Calculated properties

A surface Ni atom (bonded to 4 Si, and to C of the adsorbate; 0.3 Å above the adsorbate-free surface's top heavy atom) beside reacted Cr(CO)6 (split into C5CrO5 (on Ni and Si) and CO (on Ni)) on clean NiSi(010) (Pnma setting, b the shortest axis) (0.89 nm⁻² coverage) was studied in r²SCAN on r²SCAN+rVV10 geometries (remark: the thin slab distorts; the surface is metastable, as it has a lower form; other products may be lower), where its Q_Bader of Ni (ground state) equals -0.28 e and its Bader charge on Ni in the core-hole state, including the charge of the hole equals 0.04 e.
Within r²SCAN on r²SCAN+rVV10 geometries, a surface Ni atom (bonded to 6 Al and 4 Ni, and to Cl of the adsorbate; 0.2 Å below the adsorbate-free surface's top heavy atom; one of 2 alike) beside reacted SiHCl3 (split into Cl2HSi (on Ni) and Cl (on Al and Ni)) on clean NiAl(110) surface (1.08 nm⁻² coverage) (remark: other products may be lower) is found to have a Q_Bader of Ni (ground state) of -1.41 e and a Bader charge on Ni in the core-hole state, including the charge of the hole of -0.63 e.